Computed values

formula, symmetry, system, functional, remark, result
O1 Sc2 Y2, "P4/mmm, tetragonal", -, PBEsol, -, C33 152.8 GPa; C44 61.83 GPa; polycrystalline Poisson's ratio ν (Hill average) 0.241; longitudinal wave velocity of the polycrystalline aggregate 5.549 km/s; polycrystalline transverse sound velocity 3.241 km/s; elastic-constant Debye temperature T_D 388.2 K
AgCu2Bi4, R-3m, -, r2SCAN, -, C33 66.75 GPa; C44 22.03 GPa; polycrystalline Poisson's ratio ν (Hill average) 0.414; longitudinal wave velocity of the polycrystalline aggregate 2.827 km/s; polycrystalline transverse sound velocity 1.085 km/s; elastic-constant Debye temperature T_D 125.9 K
Al1 Ni6 Zr1, "P4/mmm, tetragonal", in the unit cell of ZrCoNi6, PBEsol, -, C33 292.9 GPa; C44 131.3 GPa; polycrystalline Poisson's ratio ν (Hill average) 0.315; longitudinal wave velocity of the polycrystalline aggregate 6.280 km/s; polycrystalline transverse sound velocity 3.266 km/s; elastic-constant Debye temperature T_D 481.3 K
TiNi6Pb, P4/mmm, on the lattice of TiNi6Ge, PBEsol, -, C33 389.8 GPa; C44 150.1 GPa; polycrystalline Poisson's ratio ν (Hill average) 0.322; longitudinal wave velocity of the polycrystalline aggregate 6.300 km/s; polycrystalline transverse sound velocity 3.227 km/s; elastic-constant Debye temperature T_D 482.3 K
N5 Nb1 Ti4, "I4/mmm, tetragonal", -, PBEsol, -, C33 665.8 GPa; C44 151.6 GPa; polycrystalline Poisson's ratio ν (Hill average) 0.244; longitudinal wave velocity of the polycrystalline aggregate 9.547 km/s; polycrystalline transverse sound velocity 5.557 km/s; elastic-constant Debye temperature T_D 864.6 K
Sb2 Sc3 Te1, "P-3m1, trigonal", -, HSE06, -, C33 109.5 GPa; C44 55.82 GPa; polycrystalline Poisson's ratio ν (Hill average) 0.246; longitudinal wave velocity of the polycrystalline aggregate 4.778 km/s; polycrystalline transverse sound velocity 2.772 km/s; elastic-constant Debye temperature T_D 312.3 K
Ge1 Hf1 O4, "I-4m2, tetragonal", in the unit cell of TiGeO4, HSE06, -, C33 346.8 GPa; C44 6.73 GPa; polycrystalline Poisson's ratio ν (Hill average) 0.442
LiO2Cl, P42/ncm, -, rev-vdW-DF2, -, C33 24.43 GPa; C44 4.44 GPa; polycrystalline Poisson's ratio ν (Hill average) 0.341
B1 Br1 O3 Sn2, "P321, trigonal", in the unit cell of Pb2BO3Br, r2SCAN, -, C33 31.75 GPa; C44 10.25 GPa; polycrystalline Poisson's ratio ν (Hill average) 0.286; longitudinal wave velocity of the polycrystalline aggregate 3.251 km/s; polycrystalline transverse sound velocity 1.779 km/s; elastic-constant Debye temperature T_D 214.4 K
LaIr3Ni2, P6/mmm, -, r2SCAN, -, C33 356.1 GPa; C44 95.18 GPa; polycrystalline Poisson's ratio ν (Hill average) 0.318; longitudinal wave velocity of the polycrystalline aggregate 4.838 km/s; polycrystalline transverse sound velocity 2.498 km/s; elastic-constant Debye temperature T_D 328.7 K
Bi1 Ga1 H1 K1, "P3m1, trigonal", -, r2SCAN, -, C33 27.01 GPa; C44 13.72 GPa; polycrystalline Poisson's ratio ν (Hill average) 0.223; longitudinal wave velocity of the polycrystalline aggregate 3.033 km/s; polycrystalline transverse sound velocity 1.810 km/s; elastic-constant Debye temperature T_D 201.4 K
Co1 Ti4 Zn3, "P4/mmm, tetragonal", -, r2SCAN, -, C33 154.9 GPa; C44 23.81 GPa; polycrystalline Poisson's ratio ν (Hill average) 0.391; longitudinal wave velocity of the polycrystalline aggregate 5.353 km/s; polycrystalline transverse sound velocity 2.268 km/s; elastic-constant Debye temperature T_D 312.4 K
Br6 Ga1 Ti1, "R-3, rhombohedral", -, r2SCAN, -, C33 65.84 GPa; C44 25.39 GPa; polycrystalline Poisson's ratio ν (Hill average) 0.187; longitudinal wave velocity of the polycrystalline aggregate 3.455 km/s; polycrystalline transverse sound velocity 2.143 km/s; elastic-constant Debye temperature T_D 234.6 K
Ni5TlP, P4/mmm, -, PBEsol, -, C33 286.8 GPa; C44 70.98 GPa; polycrystalline Poisson's ratio ν (Hill average) 0.325; longitudinal wave velocity of the polycrystalline aggregate 5.323 km/s; polycrystalline transverse sound velocity 2.712 km/s; elastic-constant Debye temperature T_D 392.1 K
O1 S1 W1, "P4/nmm, tetragonal", -, r2SCAN, -, C33 39.43 GPa; C44 2.13 GPa; polycrystalline Poisson's ratio ν (Hill average) 0.345
Al1 Au1 V2, "I4/mmm, tetragonal", -, r2SCAN, -, C33 310.7 GPa; C44 119.5 GPa; polycrystalline Poisson's ratio ν (Hill average) 0.360
Ba3Te2O9, R-3m, -, HSE06, -, C33 150.1 GPa; C44 45.86 GPa; polycrystalline Poisson's ratio ν (Hill average) 0.260; longitudinal wave velocity of the polycrystalline aggregate 5.098 km/s; polycrystalline transverse sound velocity 2.906 km/s; elastic-constant Debye temperature T_D 395.4 K
Al1 Co3 Sc2, "P63/mmc, hexagonal", -, r2SCAN, "doubtful: a missing or small moment may come from starting with too little spin, or none", C33 236.2 GPa; C44 36.97 GPa
PdHgIn4, P4/mmm, -, LDA, -, C33 86.86 GPa; C44 25.10 GPa; polycrystalline Poisson's ratio ν (Hill average) 0.365; longitudinal wave velocity of the polycrystalline aggregate 3.274 km/s; polycrystalline transverse sound velocity 1.511 km/s; elastic-constant Debye temperature T_D 178.6 K
Ag2 P2 Yb1, "P-3m1, trigonal", in the unit cell of YbZn2P2, PBEsol, -, C33 146.1 GPa; C44 52.68 GPa; polycrystalline Poisson's ratio ν (Hill average) 0.333; longitudinal wave velocity of the polycrystalline aggregate 4.466 km/s; polycrystalline transverse sound velocity 2.237 km/s; elastic-constant Debye temperature T_D 286.0 K
As1 Ga1 In4 N4, "I-4m2, tetragonal", -, PBEsol, -, C33 143.1 GPa; C44 28.75 GPa; polycrystalline Poisson's ratio ν (Hill average) 0.378; Vickers hardness predicted by an empirical model 4.646 GPa; longitudinal wave velocity of the polycrystalline aggregate 4.873 km/s; polycrystalline transverse sound velocity 2.160 km/s
Ti2Ir3CuSi4, P-4m2, -, PBEsol, -, C33 345.7 GPa; C44 43.84 GPa; polycrystalline Poisson's ratio ν (Hill average) 0.410
Ag2 Mg1 Se4 Si1, "I-42m, tetragonal", -, PBEsol, -, C33 70.29 GPa; C44 19.72 GPa; polycrystalline Poisson's ratio ν (Hill average) 0.381; longitudinal wave velocity of the polycrystalline aggregate 3.942 km/s; polycrystalline transverse sound velocity 1.726 km/s; elastic-constant Debye temperature T_D 199.5 K
Al2 Au3 La1, "P6/mmm, hexagonal", -, PBEsol, -, C33 198.9 GPa; C44 49.31 GPa; polycrystalline Poisson's ratio ν (Hill average) 0.337; longitudinal wave velocity of the polycrystalline aggregate 3.963 km/s; polycrystalline transverse sound velocity 1.966 km/s; elastic-constant Debye temperature T_D 243.6 K
Ti2Zr2O, P4/mmm, on the lattice of Hf2Zr2O, r2SCAN, -, C33 112.2 GPa; C44 74.92 GPa; polycrystalline Poisson's ratio ν (Hill average) 0.238; longitudinal wave velocity of the polycrystalline aggregate 5.743 km/s; polycrystalline transverse sound velocity 3.369 km/s; elastic-constant Debye temperature T_D 420.8 K
Mg2SnTe4, I-42m, -, HSE06, -, C33 31.61 GPa; C44 16.84 GPa; polycrystalline Poisson's ratio ν (Hill average) 0.282; longitudinal wave velocity of the polycrystalline aggregate 2.786 km/s; polycrystalline transverse sound velocity 1.535 km/s; elastic-constant Debye temperature T_D 153.5 K
Al3 Co2 Ta1, "P4/mmm, tetragonal", -, r2SCAN, -, C33 273.5 GPa; C44 150.0 GPa; polycrystalline Poisson's ratio ν (Hill average) 0.238; longitudinal wave velocity of the polycrystalline aggregate 6.485 km/s; polycrystalline transverse sound velocity 3.802 km/s; elastic-constant Debye temperature T_D 534.2 K
F4 O2 Rb2 Te1, "I4/m, tetragonal", -, r2SCAN, -, C33 17.65 GPa; C44 5.28 GPa; polycrystalline Poisson's ratio ν (Hill average) 0.324; longitudinal wave velocity of the polycrystalline aggregate 2.338 km/s; polycrystalline transverse sound velocity 1.194 km/s; elastic-constant Debye temperature T_D 149.5 K
Ge1 Pb4 S2 Se3, "R-3m, rhombohedral", -, HSE06, -, C33 86.94 GPa; C44 48.53 GPa; polycrystalline Poisson's ratio ν (Hill average) 0.247; longitudinal wave velocity of the polycrystalline aggregate 3.666 km/s; polycrystalline transverse sound velocity 2.124 km/s; elastic-constant Debye temperature T_D 234.7 K
Cd2 In1 Rh3, "P4/mmm, tetragonal", -, r2SCAN, -, C33 203.8 GPa; C44 96.07 GPa; polycrystalline Poisson's ratio ν (Hill average) 0.319; longitudinal wave velocity of the polycrystalline aggregate 4.725 km/s; polycrystalline transverse sound velocity 2.438 km/s; elastic-constant Debye temperature T_D 320.6 K
ordered Hf0.5Ti0.5As0.5Sb0.5, "P63mc, hexagonal", -, r2SCAN, -, C33 171.9 GPa; C44 96.04 GPa; polycrystalline Poisson's ratio ν (Hill average) 0.266; longitudinal wave velocity of the polycrystalline aggregate 4.639 km/s; polycrystalline transverse sound velocity 2.621 km/s; elastic-constant Debye temperature T_D 314.3 K
Ce1 I2 O1, "R3m, rhombohedral", -, rev-vdW-DF2, -, C33 34.97 GPa; C44 8.12 GPa; polycrystalline Poisson's ratio ν (Hill average) 0.305